First-principles data

Formula & Case & Method & Remark & Stable charge across the gap of monolayer WS2 [e] \\
\hline
O vacancy near the interface of amorphous HfO2 on monolayer WS2 & 4.3 Å from interface 2 in a-HfO2, coordinated by 4 Hf & HISS & one site in one model; shallow levels aren't counted; includes a wider rearrangement of the stack; a lower structure may be missing & 2 \\